Computed values

RPBE//rev-vdW-DF2 gives the reaction SiH3CH2CHCH2* → CH2CHCH2* + SiH3* on Co/Si-terminated CoSi(100) (remark: it probably has a faster way to split) a barrier height from the adsorbed reactant to the transition state of 0.99 eV and an ETS − E(gas-phase reactant) of -0.03 eV. rev-vdW-DF2 predicts that the reaction CHCHC* → CHC* + CH* on Ir(111) (remark: this method missed its lab check) has a barrier height from the adsorbed reactant to the transition state of 1.27 eV. optB88-vdW//rev-vdW-DF2 predicts that the reaction Al(C2H5)* → Al* + C2H5* on Al-terminated θ-CuAl2(001) (remark: the same calculation in rev-vdW-DF2 missed its lab check) has a barrier height from the adsorbed reactant to the transition state of 0.31 eV. r2SCAN+rVV10//rev-vdW-DF2 predicts that the reaction CH3CCHCCH2* → CH3CCHCCH* + H* on Al/Co-terminated CoAl(110) (remark: the same calculation in rev-vdW-DF2 missed its lab check; the slab's lower magnetic state isn't used) has a barrier height from the adsorbed reactant to the transition state of 0.14 eV. RPBE//rev-vdW-DF2 gives the reaction Ru(EtCp)(dmpd)* → Ru(dmpd)* + (EtCp)* on Ru(0001) precovered with 10.1 H per nm² (1.59 nm² cell, dmpd: 2,4-dimethylpentadienyl) (remark: the layer rearranges into a higher form than its reference, and a lower one may exist; the search may have missed a lower arrangement of the layer; DFT didn't follow the whole path; the saddle is mainly another motion than the bond's breaking; the reactant is unbound in this method, so this means little) a barrier height from the adsorbed reactant to the transition state of 2.06 eV. optB88-vdW//rev-vdW-DF2 predicts that the loss of one H atom from adsorbed CHNH to the Mo(321) surface, leaving HCN* and H* (remark: the same calculation in rev-vdW-DF2 missed its lab check) has a barrier height from the adsorbed reactant to the transition state of 1.20 eV. optB88-vdW//rev-vdW-DF2 gives the loss of one H atom from adsorbed AlHCl₂ to the Al/Ir-terminated IrAl(110) surface, leaving AlCl₂* and H* (remark: the same calculation in rev-vdW-DF2 missed its lab check; a bond is so stretched that an adsorbate may be little more than its pieces) a barrier height from the adsorbed reactant to the transition state of 0.21 eV. RPBE//rev-vdW-DF2 gives Mo(OH)* → MoO* + H* on the Mo/N-terminated β-Mo₂N(001) surface a barrier height from the adsorbed reactant to the transition state of 1.35 eV. RPBE//rev-vdW-DF2 predicts that the dissociation of adsorbed Ni(CH₃N(CH₃)CH₂C(CH₃)O) into adsorbed Ni and adsorbed CH₃N(CH₃)CH₂C(CH₃)O on Al/Ni-terminated NiAl(110) has a barrier height from the adsorbed reactant to the transition state of 1.48 eV. optB88-vdW//rev-vdW-DF2 gives the surface reaction cyclo[CH(SiI₂)CHCHCHCH](ads) → cyclo[CH(SiI)CHCHCHCH](ads) + I(ads) on PtSi(011) (Si termination, b < a < c setting) (remark: the same calculation in rev-vdW-DF2 missed its lab check) a barrier height from the adsorbed reactant to the transition state of 0.45 eV. r2SCAN+rVV10//rev-vdW-DF2 predicts that the surface reaction SiH₂F* → SiHF* + H* on the Si-terminated MnP-type RhSi(011) surface (axes b < a < c) (remark: the same calculation in rev-vdW-DF2 missed its lab check; the saddle is mainly another motion than the bond's breaking) has a barrier height from the adsorbed reactant to the transition state of 0.15 eV. optB88-vdW//rev-vdW-DF2 gives decomposition of adsorbed Al(CH₃)Cl₂ to adsorbed AlCl₂ and adsorbed CH₃ on the Cu(111) surface (remark: the same calculation in rev-vdW-DF2 missed its lab check) a barrier height from the adsorbed reactant to the transition state of 0.78 eV and an ETS − E(gas-phase reactant) of -0.47 eV.